{"compound": "FeNi7", "space_group": "P-6m2", "method": "EAM (force field)", "remark": "without LO-TO splitting", "highest phonon wavenumber at q = 0 (without LO–TO splitting) [cm⁻¹]": 304}
{"compound": "Cs2RbNbOF5", "space_group": "I4mm", "system": "(100)-plane biaxial strain: +1%", "method": "DFT-LDA", "volume [Å³/atom]": 19.2}
{"compound": "Ba2PBr", "space_group": "R-3m", "method": "AM05", "remark": "doubtful: it includes the strain energy of another functional's geometry", "formation enthalpy [eV per atom]": -1.58}
{"compound": "La4PdPtAl2", "space_group": "Pmm2", "method": "PET-OMat-S (machine-learned potential)", "volume [Å³/atom]": 27.3}
{"compound": "MnHgF2", "space_group": "C2/m", "system": "(001)-plane biaxial strain: +1%", "method": "PBEsol+DMFT", "largest paramagnetic-state d-shell local moment at long times [Bohr magnetons]": 4.924, "largest instantaneous d-shell moment m_inst [Bohr magnetons]": 4.932}
{"compound": "ordered Sn0.5Ge0.5O2", "space_group": "Cmmm", "method": "SevenNet-0+D3(BJ) (machine-learned potential)", "formation enthalpy [eV per atom]": -1.75}
{"compound": "FeCoPd6", "space_group": "P4/mmm", "system": "-2.25% biaxial strain in the (001) plane", "method": "GGA-PBEsol", "strain component in the direction normal to (001) [%]": 2.941}
{"compound": "Pt5PbP", "space_group": "P4/mmm", "system": "-1.2% biaxial strain in the (110) plane", "method": "r2SCAN meta-GGA", "calculated electronic band gap [eV]": 0.00}